Simulation summary

Q: What does r²SCAN ΔSCF on r²SCAN+rVV10 geometries give for an F atom (bonded to Hf of the surface) of reacted ClF3 (split into ClF (with no bond to the surface) and 2 × F (on Hf)) on a-HfO₂ functionalized with OH at 6.7 groups/nm² (coverage 0.84 per nm²) (remark: not checked against measurements; one small patch, and a learned potential made the glass; other products may be lower)?
A: The core-level F 1s binding-energy shift (relative to F bonded to Cl in gaseous ClF3, a mean over 3 such atoms) is -4.94 eV, the initial-state part of the F 1s shift (relative to F bonded to Cl in gaseous ClF3, a mean over 3 such atoms) is -3.44 eV and the final-state (screening) part of the F 1s shift (relative to F bonded to Cl in gaseous ClF3, a mean over 3 such atoms) is -1.50 eV.